DFT results

compound	case	theory	remark	Ga 1s binding energy shift in the initial-state approximation, relative to the Ga mean in the pristine film [eV]	initial-state gallium 1s core-electron binding energy minus that of the same atom without the defect [eV]
In-Ga-Zn oxide (amorphous, 1:4:1 metal atomic ratio)	Ga atom (bonded to 4 O; 3.77 Å from the defect) at an O vacancy holding one H (charge -1; as H on metal; the missing O was bonded to 2 Ga and 1 Zn; nearest metals Zn at 1.6 Å, Ga at 1.7 Å, Ga at 1.9 Å, Ga at 3.2 Å and Ga at 3.2 Å)	r²SCAN	not checked against measurements; a learned potential made the glass; metals trap two of the electrons, and in HSE06 such forms are almost never as stable as charge +1; without the cell's charged background, about 0.2 eV higher per unit of positive charge; with the core hole its sign may differ	0.48	0.01
amorphous Ga<sub>2</sub>O<sub>3</sub>	Ga atom (bonded to 4 O; 3.05 Å from the defect) at an O vacancy holding one H (charge -1; as H on metal; the missing O was bonded to 3 Ga; nearest metals Ga at 1.7 Å, Ga at 1.7 Å, Ga at 2.0 Å, Ga at 3.3 Å and Ga at 3.3 Å)	r²SCAN	not checked against measurements; a learned potential made the glass; metals trap two of the electrons; without the cell's charged background, about 0.2 eV higher per unit of positive charge; with the core hole its sign may differ	0.33	-0.06
In-Ga-Zn oxide (amorphous, 1:3:6 metal atomic ratio)	Ga atom (bonded to 4 O; 3.77 Å from the defect) at an O vacancy holding two H (charge 0; as two H on metals; the missing O was bonded to 4 Zn; nearest metals Zn at 1.8 Å, Zn at 2.1 Å, Zn at 2.4 Å, Zn at 2.8 Å and Ga at 3.4 Å)	r²SCAN	not checked against measurements; a learned potential made the glass; with the core hole its sign may differ	-0.20	-0.03
amorphous Ga-Zn oxide (Ga:Zn = 5:1)	Ga atom (with a share of the trapped electrons; neighbours O at 1.89, 1.90 and 1.94 Å; nearest metal Ga at 2.49 Å; 1.51 Å from the defect) at an O vacancy (charge 0; the missing O was bonded to 3 Ga; nearest metals Ga at 1.5 Å, Ga at 1.5 Å, Ga at 2.4 Å, Ga at 2.9 Å and Ga at 3.3 Å)	r²SCAN	not checked against measurements; a learned potential made the glass; with the core hole its sign may differ	-0.34	-0.18
amorphous In-Ga-O with In:Ga = 1:5	Ga atom (bonded to 5 O; to 4 O without the defect; 2.83 Å from the defect) at interstitial H (charge +1; as a hydroxyl; nearest metals Ga at 2.5 Å, Ga at 2.6 Å, In at 2.8 Å, Ga at 2.8 Å and Ga at 2.8 Å)	r²SCAN	not checked against measurements; a learned potential made the glass; includes a lasting rearrangement of the glass; without the cell's charged background, about 0.2 eV higher per unit of positive charge; with the core hole its sign may differ	0.45	0.08